DFT results

Ruddlesden-Popper phase Sr3Sn2O7, stress-free, space group Cmc21, the ideal Ruddlesden-Popper cell's axes a ≤ b, single domain at 0 K and fixed strain
functional: LDA
remark: not checked against measurements
lowest principal static permittivity: 12.6
middle principal static permittivity: 14.6
highest principal static permittivity: 18.7

TiN(100) (clean surface), WF6 adsorbed, cell footprint 1.16 nm²
functional: transition-state theory on rev-vdW-DF2//r²SCAN+rVV10
remark: not checked against measurements
Arrhenius activation energy of molecular desorption (250 °C): 2.84 eV
log10 of the rate constant of molecular desorption in s⁻¹ (150 °C): -15.9
log10 of the rate constant of molecular desorption in s⁻¹ (250 °C): -9.4
log10 of the rate constant of molecular desorption in s⁻¹ (350 °C): -5.0
log10 of the rate constant of molecular desorption in s⁻¹ (450 °C): -1.8

InGaZnO4 in a low-density amorphous state at 5.24 g/cm³, O atom (bonded to 2 In, 1 Ga and 1 Zn; 3.83 Å from the defect) at an O vacancy (charge +2; the missing O was bonded to 1 In, 1 Ga and 1 Zn; nearest metals In at 2.6 Å, Zn at 2.9 Å and Zn at 3.4 Å)
functional: r2SCAN
remark: not checked against measurements; a learned potential made the glass; includes a lasting rearrangement of the glass; without the cell's charged background, about 0.2 eV higher per unit of positive charge; with the core hole its sign may differ
initial-state O 1s binding-energy shift (relative to its element's mean in the defect-free film): 0.34 eV
initial-state O 1s binding-energy shift (relative to the same atom without the defect): 0.13 eV

antipolar orthorhombic (Pbca) HfO2 with Sc on 6.25% of the cation sites and F on 3.12% of the anion sites, stress-free, one quasi-random Hf30Sc2O62F2 cell
functional: LDA
remark: not checked against measurements
energy relative to the polar Pca21 phase: -17.2 meV per formula unit

short-circuited metal-insulator-metal stack (metal: Al(111), insulator: wurtzite Ga0.67Sc0.33N(0001)), 8 cation planes thick, ordered alloy with zigzag chains of the rarer cation, fcc Al strained to fit the film, single domain
functional: r²SCAN+rVV10
remark: not checked against measurements; an electrode reconstructed; an interface reacted
out-of-plane polarization in the film's middle as a share of the bulk's: 102 %

2H-WSe2, P-vacancy pair (PSe–VSe), 2H polytype, lattice parameters from experiment, C3v defect in the 0 charge state
functional: r2SCAN
mean distance from P to 3 W neighbours (for the defect's P): 2.351 Å
net spin moment: 1 μB

surface decomposition of AlH(CH3)Br* to AlH(CH3)* + Br* on the Al termination of Al3Ti(110)
functional: optB88-vdW//rev-vdW-DF2
remark: the same calculation in rev-vdW-DF2 missed its lab check; the top lies below the separated reactants or products
activation barrier from the adsorbed reactant: 0.12 eV
energy of the transition state relative to the gas-phase reactant: -1.69 eV

amorphous In-Ga-Zn oxide (In:Ga:Zn = 4:1:1), O atom (bonded to 3 In; 3.69 Å from the defect) at an O vacancy holding one H (charge -1; as H on metal; the missing O was bonded to 3 In and 1 Ga; nearest metals In at 1.6 Å, In at 1.7 Å, In at 2.5 Å, In at 3.3 Å and In at 3.4 Å)
functional: r2SCAN
remark: such values missed their lab check; a learned potential made the glass; it may ionize in a larger cell; metals trap two of the electrons, and in HSE06 such forms are almost never as stable as charge +1
quadrupole coupling C_Q of ¹⁷O: 5.77 MHz
field-gradient asymmetry η: 0.43

CH3O on Ir(111), 1.03 nm² of surface per periodic cell
functional: rev-vdW-DF2
work function (1.0 per nm²): 5.02 eV
mean Bader charge per adsorbate (1.0 per nm²): -0.39 e
work function (2.9 per nm²): 4.75 eV
mean Bader charge per adsorbate (2.9 per nm²): -0.39 e
work function (4.8 per nm²): 4.57 eV
mean Bader charge per adsorbate (4.8 per nm²): -0.39 e

wurtzite AlN with Be on 8.33% of the cation sites and Si on 8.33% of the cation sites, stress-free, one quasi-random Al40Be4Si4N48 cell
functional: r²SCAN+rVV10
remark: the same calculation in HSE06 missed its lab check
calculated band gap (counting any defect levels): 4.51 eV

diamond-cubic Ge (space group Fd-3m), B on Ge's site next to interstitial F, at the measured lattice, charge 0, atom: Ge with 1 F at 1.97 Å and 3 Ge at 2.42 to 2.43 Å, 2.0 Å from the defect
functional: PBEsol ΔSCF on r²SCAN geometries
remark: such values missed their lab check; one k-point can split like atoms by about 0.3 eV; less sure, as charge may have moved towards the hole
core-level Ge 2p binding-energy shift (relative to the perfect crystal): 0.64 eV

O-vacancy defect near the interface of an amorphous SiO2 film on amorphous InGaZnO4, 0.8 Å into the amorphous InGaZnO4 from interface 1, total charge +2, reaction: among the atoms of H in the O vacancy + H on a nearby anion, a step that breaks In-O, Zn-O, Zn-O, O-H and Si-H and forms Ga-O, In-O, Zn-O, O-H and Si-H
functional: r2SCAN
remark: one path at one site in one model; a more direct path may be much lower; more than one step, with one saddle converged; not checked against measurements
reverse barrier: 0.85 eV